{"formula": "elementary step H2O* + F* ⟶ HF* + OH* on F-precovered Rh(111) at 11.9 F per nm²", "case": "slab area 1.01 × 10⁻¹⁴ cm² per cell", "xc": "optB88-vdW//rev-vdW-DF2", "remark": "not checked against measurements; an adsorbed state may be short-lived", "reaction energy E_rxn, non-interacting separate adsorbates [eV]": -0.34}